Computed values

rhombohedral Pd<sub>3</sub>AuSn<sub>6</sub> (R-3m)
functional: r2SCAN
Fermi-level density of states: 0.34 per eV per atom

triclinic MnFe<sub>4</sub>Ga (P-1)
functional: r2SCAN
Fermi-level density of states: 0.57 per eV per atom